Computed values

Task: estimate the r2SCAN+rVV10 result for tetragonal ordered Sr0.5Ca0.5Al2Te4 (space group P422, no. 89).
Answer: atomic volume 32.2 A^3/atom

Task: estimate the GGA-PBEsol result for the (111) surface plane of orthorhombic TaTiB3 (space group Cmcm, no. 63).
Answer: work function Φ 4.33 eV

Q: What does r²SCAN give for tetragonal MoZn2O4 (space group P4122, no. 91)?
A: The net magnetic moment μ is 0.00 μB per atom.

Task: estimate the r²SCAN result for Na3AgAl4O8 (space group P-4).
Answer: enthalpy of formation -2.62 eV per atom

Task: estimate the r²SCAN result for Cu2NiTe2 (space group P21/m).
Answer: net magnetic moment μ 0.00 μB per atom

Task: estimate the r2SCAN+D4 result for monoclinic Sb4Te (space group C2/m, no. 12).
Answer: net magnetic moment μ 0.00 μB per atom

Q: What does r2SCAN+rVV10 give for Sr2N (space group R-3m)?
A: The enthalpy of formation is -0.72 eV per atom.

Q: What does GGA-PBEsol give for Y2Pd4AlSn (space group P4/mmm)?
A: The modulus of elasticity in shear is 17 GPa and the Young's modulus E is 48 GPa.

Q: What does r²SCAN give for monoclinic ordered Cu2Cd0.5Zn0.5GeO4 (space group P2, no. 3)?
A: The calculated density is 6.26 g/cc, the decomposition energy (negative if stable) is 47 meV atom⁻¹ and the E_coh per atom is 4.25 eV per atom.

Task: estimate the r2SCAN+rVV10 result for the (100) surface plane of defect chalcopyrite zinc aluminum selenide.
Answer: surface energy σ 0.71 J/m²

Task: estimate the r²SCAN result for monoclinic ordered Ba0.5Sr1.5InO3Cl (space group P21, no. 4).
Answer: calculated density 5.30 g/cc, decomposition energy (negative if stable) 25 meV atom⁻¹ and E_coh per atom 4.86 eV per atom

Task: estimate the r2SCAN+rVV10 result for monoclinic Sc24KTe27 (space group C2/m, no. 12).
Answer: net magnetic moment μ 0.00 μB per atom

Q: What does r2SCANh give for monoclinic Sn17Ti5Au2O48 (space group C2, no. 5)?
A: The calculated density is 6.76 g/cc.

Q: What does r²SCAN give for monoclinic V3Ti2C4 (space group C2/m, no. 12)?
A: The modulus of elasticity in shear is 159 GPa and the Young's modulus E is 389 GPa.

Task: estimate the r²SCAN result for NbPt (space group Pmma).
Answer: calculated density 14.68 g/cc, decomposition energy (negative if stable) 18 meV atom⁻¹, E_coh per atom 6.75 eV per atom and density of states at the Fermi energy 0.54 per eV per atom

Q: What does HSE06 give for monoclinic LiKGe2O5 (space group P21/c, no. 14)?
A: The atomic volume is 14.6 A^3/atom.